| Formula | Symmetry | Theory | Result |
|---|---|---|---|
| K2CePuO4 | P2/m | r2SCAN+U | mean Bader basin volume (K) 19.5 Å³; mean Bader basin volume (Ce) 18.5 Å³; mean Bader basin volume (Pu) 19.1 Å³; mean Bader basin volume (O) 16.3 Å³ |
| Ca2Ni3PdAs4 | P-4m2 | r²SCAN | mean Bader basin volume (Ca) 13.1 Å³; mean Bader basin volume (Ni) 13.9 Å³; mean Bader basin volume (Pd) 18.8 Å³; mean Bader basin volume (As) 20.4 Å³ |
| orthorhombic lead osmium oxide Pb₂OsO₅ | Immm | r²SCAN | mean Bader basin volume (Pb) 20.3 Å³; mean Bader basin volume (Os) 10.3 Å³; mean Bader basin volume (O) 12.7 Å³ |
| cubic intermetallic Fe₃Sn₇ | Im3̄m | r²SCAN | mean Bader basin volume (Fe) 14.5 Å³; mean Bader basin volume (Sn) 23.8 Å³ |
| trigonal barium ytterbium iodide BaYb₂I₆ | P3̄1m | r2SCAN+rVV10 | mean Bader basin volume (Ba) 30.1 Å³; mean Bader basin volume (Yb) 18.1 Å³; mean Bader basin volume (I) 54.4 Å³ |
| monoclinic C₁₄H₁₄N₄O₄Zn | Cc | r2SCAN+rVV10 | mean Bader basin volume (Zn) 11.1 Å³; mean Bader basin volume (C) 9.5 Å³; mean Bader basin volume (O) 17.0 Å³; mean Bader basin volume (N) 13.8 Å³; mean Bader basin volume (H) 5.9 Å³ |
| hexagonal ZrRuAs | - | r²SCAN | mean Bader basin volume (Zr) 13.6 Å³; mean Bader basin volume (Ru) 17.6 Å³; mean Bader basin volume (As) 18.0 Å³ |
| orthorhombic calcium copper fluoride Ca₂CuF₆ | Cmce | r2SCAN+U | mean Bader basin volume (Ca) 11.2 Å³; mean Bader basin volume (Cu) 10.2 Å³; mean Bader basin volume (F) 13.8 Å³ |
| tetragonal intermetallic Sc₅MgIr₄ | P4/mmm | r²SCAN | mean Bader basin volume (Sc) 10.6 Å³; mean Bader basin volume (Mg) 18.8 Å³; mean Bader basin volume (Ir) 25.8 Å³ |
| orthorhombic yttrium copper silicide Y₃CuSi₂ | Pnma | r²SCAN | mean Bader basin volume (Y) 17.4 Å³; mean Bader basin volume (Cu) 20.2 Å³; mean Bader basin volume (Si) 30.9 Å³ |
| cubic tungsten iridium nitride W₃Ir₂N | P4₁32 | r²SCAN | mean Bader basin volume (W) 12.7 Å³; mean Bader basin volume (Ir) 16.5 Å³; mean Bader basin volume (N) 8.5 Å³ |
| orthorhombic lanthanum manganese nickel germanide La₂MnNiGe₄ | Amm2 | r²SCAN | mean Bader basin volume (La) 22.4 Å³; mean Bader basin volume (Mn) 14.3 Å³; mean Bader basin volume (Ni) 14.5 Å³; mean Bader basin volume (Ge) 22.2 Å³ |
| tetragonal yttrium manganese nickel arsenide Y₂MnNi₃As₄ | P4̄m2 | r²SCAN | mean Bader basin volume (Y) 15.3 Å³; mean Bader basin volume (Mn) 12.8 Å³; mean Bader basin volume (Ni) 13.6 Å³; mean Bader basin volume (As) 20.2 Å³ |
| cubic intermetallic ScPd₂Cd | Fm3̄m | r²SCAN | mean Bader basin volume (Sc) 10.6 Å³; mean Bader basin volume (Pd) 20.7 Å³; mean Bader basin volume (Cd) 17.0 Å³ |
| NiPd6Zn | P4/mmm | r²SCAN | mean Bader basin volume (Ni) 11.1 Å³; mean Bader basin volume (Pd) 15.3 Å³; mean Bader basin volume (Zn) 11.2 Å³ |
| triclinic CoCr₂Ti₃(PO₄)₆ | P1 | r2SCAN+U | mean Bader basin volume (Co) 8.9 Å³; mean Bader basin volume (Cr) 11.9 Å³; mean Bader basin volume (Ti) 6.9 Å³; mean Bader basin volume (P) 2.8 Å³; mean Bader basin volume (O) 15.3 Å³ |
| tetragonal lanthanum nickel aluminum silicide La₂Ni₄AlSi₃ | P4̄m2 | r²SCAN | mean Bader basin volume (La) 19.9 Å³; mean Bader basin volume (Ni) 16.2 Å³; mean Bader basin volume (Al) 8.7 Å³; mean Bader basin volume (Si) 16.8 Å³ |
| cubic intermetallic CeCd₃ | Fm3̄m | r²SCAN | mean Bader basin volume (Ce) 22.7 Å³; mean Bader basin volume (Cd) 24.9 Å³ |
| rhombohedral CaPd(BO₃)₂ | R3̄ | r²SCAN | mean Bader basin volume (Ca) 11.8 Å³; mean Bader basin volume (Pd) 10.7 Å³; mean Bader basin volume (B) 1.6 Å³; mean Bader basin volume (O) 13.3 Å³ |
| monoclinic intermetallic Mg₂Ir₃Zn₆ | C2/m | r²SCAN | mean Bader basin volume (Mg) 5.2 Å³; mean Bader basin volume (Ir) 22.8 Å³; mean Bader basin volume (Zn) 13.0 Å³ |
| hexagonal intermetallic ScMg₁₅ | P6̄m2 | r²SCAN | mean Bader basin volume (Sc) 18.9 Å³; mean Bader basin volume (Mg) 20.3 Å³ |
| hexagonal intermetallic CaLaPt₄In₂ | P6̄m2 | r²SCAN | mean Bader basin volume (Ca) 12.8 Å³; mean Bader basin volume (La) 20.5 Å³; mean Bader basin volume (Pt) 24.6 Å³; mean Bader basin volume (In) 19.0 Å³ |
| hexagonal intermetallic La₃YBi₅ | P6₃/mcm | r2SCAN+rVV10 | mean Bader basin volume (La) 24.4 Å³; mean Bader basin volume (Y) 16.8 Å³; mean Bader basin volume (Bi) 38.4 Å³ |
| monoclinic Mn₆OF₁₁ | C2 | r2SCAN+U | mean Bader basin volume (Mn) 9.8 Å³; mean Bader basin volume (O) 15.1 Å³; mean Bader basin volume (F) 14.2 Å³ |